| crystal | space group | system | theory | result |
|---|---|---|---|---|
| NH4Ga4F12 | I-43m | - | r2SCAN meta-GGA | lowest plasma energy Ep over electric-field directions 3.00 eV; Ep,mid/Ep,max of the three principal plasma energies 1; total solar absorptance of a smooth, flat surface 42 %; visible light transmission (VLT) at 10 nm film thickness 99 %; −ε′/ε″ (633 nm) 1.76; optical reflectance for 633 nm light 66 % |
| Ba3Bi2O | Cmcm | - | r2SCAN+rVV10 | lowest plasma energy Ep over electric-field directions 0.20 eV; Ep,mid/Ep,max of the three principal plasma energies 0.73; total solar absorptance of a smooth, flat surface 58 %; visible light transmission (VLT) at 10 nm film thickness 61 %; −ε′/ε″ (633 nm) 0.00; optical reflectance for 633 nm light 30 % |
| RbBa3Ca12Nb16O48 | Fm-3 | wavelength: 633, thickness: 10 | r2SCAN meta-GGA | lowest plasma energy Ep over electric-field directions 4.05 eV; Ep,mid/Ep,max of the three principal plasma energies 1; width of the transparency window above the lowest plasmon 2.73 eV; optical reflectance for 633 nm light 66 %; −ε′/ε″ (633 nm) 2.19; L* 41 |
| Li7MgCu4Ge3Si | R3m | - | r2SCAN+rVV10 | lowest plasma energy Ep over electric-field directions 5.93 eV; Ep,mid/Ep,max of the three principal plasma energies 1; total solar absorptance of a smooth, flat surface 35 %; visible light transmission (VLT) at 10 nm film thickness 83 %; −ε′/ε″ (633 nm) 1.20; optical reflectance for 633 nm light 50 % |
| Mg17Cd22Sb5N6 | P4/mmm | wavelength: 800, thickness: 10 | r2SCAN meta-GGA | lowest plasma energy Ep over electric-field directions 0.12 eV; Ep,mid/Ep,max of the three principal plasma energies 1; optical reflectance for 800 nm light 88 %; −ε′/ε″ (800 nm) 2.59; L* 80; CIELAB a* 8 |
| ordered Rb0.5Na0.5Au2 | F-43m | - | r2SCAN meta-GGA | lowest plasma energy Ep over electric-field directions 4.99 eV; Ep,mid/Ep,max of the three principal plasma energies 1; total solar absorptance of a smooth, flat surface 36 %; visible light transmission (VLT) at 10 nm film thickness 63 %; −ε′/ε″ (633 nm) 2.06; optical reflectance for 633 nm light 78 % |
| Ti7O8N3 | C2/m | - | r2SCAN meta-GGA | lowest plasma energy Ep over electric-field directions 0.88 eV; Ep,mid/Ep,max of the three principal plasma energies 0.60; total solar absorptance of a smooth, flat surface 65 %; visible light transmission (VLT) at 200 nm film thickness 9 %; −ε′/ε″ (555 nm) 0.00; optical reflectance for 555 nm light 13 % |
| HfTaN2 | R-3m | - | r2SCAN meta-GGA | lowest plasma energy Ep over electric-field directions 7.47 eV; Ep,mid/Ep,max of the three principal plasma energies 1; total solar absorptance of a smooth, flat surface 13 %; visible light transmission (VLT) at 10 nm film thickness 32 %; −ε′/ε″ (633 nm) 2.84; optical reflectance for 633 nm light 88 % |
| Na2SnBi | P4/mmm | - | r2SCAN+rVV10 | lowest plasma energy Ep over electric-field directions 3.37 eV; Ep,mid/Ep,max of the three principal plasma energies 1; total solar absorptance of a smooth, flat surface 25 %; visible light transmission (VLT) at 10 nm film thickness 71 %; −ε′/ε″ (1550 nm) 2.18; optical reflectance for 1550 nm light 84 % |
| K2Cu3Se3 | Cmcm | - | r2SCAN+rVV10 | lowest plasma energy Ep over electric-field directions 0.07 eV; Ep,mid/Ep,max of the three principal plasma energies 0.83; total solar absorptance of a smooth, flat surface 64 %; visible light transmission (VLT) at 10 nm film thickness 96 %; −ε′/ε″ (633 nm) 0.00; optical reflectance for 633 nm light 4 % |
| LiSrO | P4/nmm | - | r2SCAN meta-GGA | lowest plasma energy Ep over electric-field directions 0.45 eV; Ep,mid/Ep,max of the three principal plasma energies 1; total solar absorptance of a smooth, flat surface 54 %; visible light transmission (VLT) at 10 nm film thickness 73 %; −ε′/ε″ (633 nm) 0.00; optical reflectance for 633 nm light 36 % |
| Cu3ZnMnS5 | R3m | wavelength: 555, thickness: 200 | r2SCAN meta-GGA | lowest plasma energy Ep over electric-field directions 0.87 eV; Ep,mid/Ep,max of the three principal plasma energies 0.73; width of the transparency window above the lowest plasmon 0.48 eV; optical reflectance for 555 nm light 4 %; −ε′/ε″ (555 nm) 0.00; L* 34 |
| Y5ZrN4F4 | P2/m | - | r2SCAN+D4 | lowest plasma energy Ep over electric-field directions 0.51 eV; Ep,mid/Ep,max of the three principal plasma energies 0.95; total solar absorptance of a smooth, flat surface 46 % |
| Sr8MnGe | P4/nmm | wavelength: 555, thickness: 10 | r2SCAN meta-GGA | lowest plasma energy Ep over electric-field directions 0.24 eV; Ep,mid/Ep,max of the three principal plasma energies 1; width of the transparency window above the lowest plasmon 0.00 eV; optical reflectance for 555 nm light 49 %; −ε′/ε″ (555 nm) 0.48; L* 76 |
| Cu7S3Cl4 | Cm | - | r2SCAN meta-GGA | lowest plasma energy Ep over electric-field directions 1.04 eV; Ep,mid/Ep,max of the three principal plasma energies 0.59; total solar absorptance of a smooth, flat surface 65 %; visible light transmission (VLT) at 200 nm film thickness 12 %; −ε′/ε″ (555 nm) 0.00; optical reflectance for 555 nm light 6 % |
| NaLi2Ti4O8 | P-4m2 | wavelength: 555, thickness: 200 | r2SCAN meta-GGA | lowest plasma energy Ep over electric-field directions 0.33 eV; Ep,mid/Ep,max of the three principal plasma energies 0.29; width of the transparency window above the lowest plasmon 2.12 eV; optical reflectance for 555 nm light 8 %; −ε′/ε″ (555 nm) 0.00; L* 44 |
| NaLa3O4 | Pm-3m | - | r2SCAN meta-GGA | lowest plasma energy Ep over electric-field directions 4.80 eV; Ep,mid/Ep,max of the three principal plasma energies 1; total solar absorptance of a smooth, flat surface 41 %; visible light transmission (VLT) at 10 nm film thickness 91 %; −ε′/ε″ (633 nm) 1.84; optical reflectance for 633 nm light 66 % |
| rutile NbO2 | - | - | r2SCAN meta-GGA | lowest plasma energy Ep over electric-field directions 3.10 eV; Ep,mid/Ep,max of the three principal plasma energies 0.47; total solar absorptance of a smooth, flat surface 56 %; visible light transmission (VLT) at 20 nm film thickness 79 % |
| Na3AgGaVO4 | R3m | wavelength: 633, thickness: 10 | r2SCAN meta-GGA | lowest plasma energy Ep over electric-field directions 0.00 eV; Ep,mid/Ep,max of the three principal plasma energies 0.93; width of the transparency window above the lowest plasmon 0.68 eV; optical reflectance for 633 nm light 56 %; −ε′/ε″ (633 nm) 0.00; L* 70 |
| Mg3Zr4N7 | Cmmm | wavelength: 1064, thickness: 10 | GGA-PBEsol | lowest plasma energy Ep over electric-field directions 0.48 eV; Ep,mid/Ep,max of the three principal plasma energies 0.84; width of the transparency window above the lowest plasmon 0.73 eV; optical reflectance for 1064 nm light 43 %; −ε′/ε″ (1064 nm) 0.00; L* 59 |
| La2Sc3O7 | C2/m | - | r2SCAN meta-GGA | lowest plasma energy Ep over electric-field directions 1.06 eV; Ep,mid/Ep,max of the three principal plasma energies 0.55; total solar absorptance of a smooth, flat surface 74 %; visible light transmission (VLT) at 10 nm film thickness 95 %; −ε′/ε″ (633 nm) 0.00; optical reflectance for 633 nm light 4 % |
| Ca9Pd | P-31m | - | r2SCAN meta-GGA | lowest plasma energy Ep over electric-field directions 3.23 eV; Ep,mid/Ep,max of the three principal plasma energies 1; total solar absorptance of a smooth, flat surface 24 %; visible light transmission (VLT) at 10 nm film thickness 66 %; −ε′/ε″ (633 nm) 2.32; optical reflectance for 633 nm light 79 % |
| Li2Zr3N4 | R-3m | - | r2SCAN meta-GGA | lowest plasma energy Ep over electric-field directions 0.78 eV; Ep,mid/Ep,max of the three principal plasma energies 1; total solar absorptance of a smooth, flat surface 40 %; visible light transmission (VLT) at 10 nm film thickness 78 %; −ε′/ε″ (633 nm) 2.40; optical reflectance for 633 nm light 82 % |
| La9Cu4Pd5O18 | P4/mmm | - | r2SCAN meta-GGA | lowest plasma energy Ep over electric-field directions 2.53 eV; Ep,mid/Ep,max of the three principal plasma energies 1; total solar absorptance of a smooth, flat surface 59 %; visible light transmission (VLT) at 10 nm film thickness 69 %; −ε′/ε″ (633 nm) 0.00; optical reflectance for 633 nm light 15 % |